DFT results

According to r2SCAN meta-GGA, diamond (C) (-1% (001) biaxial strain) has an energy relative to the unstrained structure of 4.534 meV/atom and a mean in-plane stress (negative in compression) of -12.49 GPa. According to r2SCAN meta-GGA, cubic O₃W (+1.6% (001) biaxial strain) has a lowest optical-branch frequency at the BZ center (negative for an imaginary mode) of -349.3 cm^-1. According to PET-OMat-S (machine-learned potential), Ag₂Au₄NiPt [P4/mmm] (remark: without LO-TO splitting) has a highest-frequency Γ mode without LO–TO splitting of 180 cm^-1. According to vdW-DF-C09, Al₅As₆Ga [P31m] has a computed Eg of 1.4 eV. At the DFT (PBE) level, AsGaAlP3 [Imm2] (on the lattice of InGaAlP3) shows an avg. NN distance rNN of 2.423 angstrom and a mean distance d_avg of the 4 nearest atoms from the As site of 2.538 angstrom. According to DFT (PBEsol), Hf₂N₂O [Cmc2₁] (remark: doubtful) has a volume per atom of 20 Å3/atom. At the DFT (PBEsol) level, NbSi [Cmmm] (remark: without LO-TO splitting) shows a highest-frequency Γ mode without LO–TO splitting of 408 cm^-1. According to PET-MAD-S 1.6 (machine-learned potential), PbCdGeS4 [I-4] (remark: without LO-TO splitting) has a highest-frequency Γ mode without LO–TO splitting of 386 cm^-1.